## atomic O adsorbed on fluorinated hexagonal La2O3(0001), with 15.0 F per nm², at an adsorbate coverage of 0.83 per square nanometre
r²SCAN+rVV10 results
remark: the clean slab may have lower forms; one of several forms of this termination; the surface is metastable, as it has a lower form; a bond of the surface opens
shortest O-La bond length between adsorbate and surface: 2.49 Å
shortest bond length between adsorbate O and surface O: 1.48 Å